First-principles data

Q: What does DD-PBE0 on HSE06 geometries give for Pt at a substitutional site complexed with S at a substitutional site in Si (charge +1, spin 1/2, about C1 symmetry, nucleus: Si with 4 Si at 2.35 to 2.37 Å, 3.86 Å from the atom with the most spin, mean of 2 alike) (remark: the isotropic part lacks core polarization)?
A: The isotropic ²⁹Si hyperfine coupling a is -34.0 MHz and the axial ²⁹Si hyperfine coupling b (A∥ = a + 2b) is -4.55 MHz.